Simulation summary

According to LDA, wurtzite AlN with 4.17% Be and 4.17% Si on the cation sublattice (cell relaxed to zero stress, single Al44Be2Si2N48 SQS, all units switched together via the layered hexagonal phase) (remark: not checked against measurements) has a switching barrier Eb of 205.7 meV per formula unit, a reaction energy of polarization switching, E_final − E_initial, without dopant rearrangement of -0.8 meV per formula unit and a Ps along c (ΔP/2) of 137.7 μC/cm2.
At the LDA level, La,Nb-codoped polar orthorhombic HfO2 (Pca2₁) with 6.25% La and 6.25% Nb on the cation sites ((001) layer under equibiaxial strain of -2%, one Hf28La2Nb2O64 special quasi-random cell, domain-wall-free switching through Pbcm with oxygen displaced across the cation layers) (remark: not checked against measurements) shows a switching barrier Eb of 132.2 meV per formula unit, a reaction energy of polarization switching, E_final − E_initial, without dopant rearrangement of 1.3 meV per formula unit and a Ps along c (ΔP/2) of 68.4 μC/cm2.
At the r²SCAN level, wurtzite AlN with 8.33% Ca and 8.33% Ti on the cation sublattice (film orientation (0001), +1% biaxial strain, single quasi-random Al40Ca4Ti4N48 supercell, lowest unconstrained path located for switching 48 formula units) (remark: not checked against measurements) shows a switching barrier Eb of 66.8 meV per formula unit.
According to r²SCAN, Sr,Ta-codoped polar orthorhombic Hf0.5Zr0.5O2 (Pca2₁) with 6.25% Sr and 12.5% Ta on the cation sites (zero stress, one Hf13Zr13Ta4Sr2O64 SQS supercell, coherent switching path through the t-phase) (remark: not checked against measurements) has a switching barrier Eb of 46.5 meV per formula unit, a reaction energy of polarization switching, E_final − E_initial, without dopant rearrangement of -16.1 meV per formula unit and a Ps along c (ΔP/2) of 47.6 μC/cm2.
At the LDA level, wurtzite Al0.75Sc0.25N with 2.08% Mg and 2.08% Zr on the cation sublattice (zero external stress, single Al34Sc12ZrMgN48 SQS cell, lowest-lying free (unconstrained) switching path found, 48-f.u. cell) (remark: not checked against measurements) shows a switching barrier Eb of 70.0 meV per formula unit.
According to r2SCAN+rVV10, beryllium-doped HfO2 in the polar Pca2_1 phase, Be on 3.12% of cation sites with compensating V_O on 1.56% of O sites ((111) layer under equibiaxial strain of -2%, one Hf31BeO63 special quasi-random cell, domain-wall-free switching through Pbcm with oxygen displaced across the cation layers) (remark: not checked against measurements) has a switching barrier Eb of 145.9 meV per formula unit, a reaction energy of polarization switching, E_final − E_initial, without dopant rearrangement of 10.2 meV per formula unit, a Ps along c (ΔP/2) of 68.0 μC/cm2 and a Ps along the film normal of 40.7 μC/cm2.
At the r2SCAN+rVV10 level, La,P-codoped polar orthorhombic Hf0.5Zr0.5O2 (Pca2₁) with 3.12% La and 3.12% P on the cation sites (at zero stress, one Hf15Zr15LaPO64 SQS realization, spatially uniform switching, roles of polar and spacer layers exchanged) (remark: not checked against measurements) shows a switching barrier Eb of 58.7 meV per formula unit, a reaction energy of polarization switching, E_final − E_initial, without dopant rearrangement of 29.6 meV per formula unit and a Ps along c (ΔP/2) of 47.5 μC/cm2.
At the r²SCAN level, yttrium-doped HfO2 in the polar Pca2_1 phase, Y on 6.25% of cation sites with compensating V_O on 1.56% of O sites ((111) epitaxial film, biaxial strain of -1%, alloy modelled by one Hf30Y2O63 SQS, spatially uniform switching via a tetragonal structure) (remark: not checked against measurements) shows a switching barrier Eb of 67.1 meV per formula unit, a reaction energy of polarization switching, E_final − E_initial, without dopant rearrangement of 19.1 meV per formula unit and a Ps along c (ΔP/2) of 49.3 μC/cm2.
According to r2SCAN+rVV10, wurtzite ZnO with 25% Ca on the cation sublattice ((0001) layer under equibiaxial strain of -3%, one Zn36Ca12O48 special quasi-random cell, domain-wall-free polarity inversion through the h-BN-like layered structure) (remark: not checked against measurements) has a switching barrier Eb of 276.2 meV per formula unit, a reaction energy of polarization switching, E_final − E_initial, without dopant rearrangement of 5.9 meV per formula unit and a Ps along c (ΔP/2) of 85.5 μC/cm2.
At the GGA-PBEsol level, polar orthorhombic (Pca21) Hf0.25Zr0.75O2 with Ti on 3.12% of the cation sites (zero external stress, single Zr24Hf7TiO64 SQS cell, lowest-lying free (unconstrained) switching path found, 32-f.u. cell) (remark: not checked against measurements; its saddle is one of uniform reversal) shows a switching barrier Eb of 43.4 meV per formula unit.
At the HSE06 on r2SCAN+rVV10 geometries level, wurtzite AlN with 8.33% B and 8.33% Gd on the cation sublattice (zero external stress, single Al40B4Gd4N48 SQS cell, lowest-lying free (unconstrained) switching path found, 48-f.u. cell) (remark: not checked against measurements) shows a switching barrier Eb of 72.1 meV per formula unit.
According to GGA-PBEsol, polar orthorhombic (Pca21) HfO2 with Gd on 12.5% of the cation sites and F on 6.25% of the anion sites (stress-free, one quasi-random Hf28Gd4O60F4 cell, uniform polarization reversal with the polar and spacer layers swapping roles) (remark: not checked against measurements; another path to the same state is lower) has a switching barrier Eb of 108.6 meV per formula unit.